First-principles data

With scalar-relativistic LDA, we obtain for an isolated pair of neutral Be and Mg atoms (lowest electronic state found, classical scattering by the repulsive part of the potential, by centre-of-mass energy) (remark: not checked against measurements) a momentum-transfer cross section (at 100 eV) of 1.45 Å², a momentum-transfer cross section (at 300 eV) of 0.695 Å², a momentum-transfer cross section (at 1000 eV) of 0.244 Å² and a momentum-transfer cross section (at 3000 eV) of 0.0761 Å².
Calculations on the nitrogen–selenium neutral-atom pair in isolation (CM-frame energies, classical scattering off the repulsive wall of the lowest electronic state found) with scalar-relativistic CCSD(T) (remark: not checked against measurements; less sure, as one determinant describes the pair poorly) yield a momentum-transfer cross section (at 300 eV) of 1.42 Å², a momentum-transfer cross section (at 1000 eV) of 0.649 Å² and a momentum-transfer cross section (at 3000 eV) of 0.284 Å².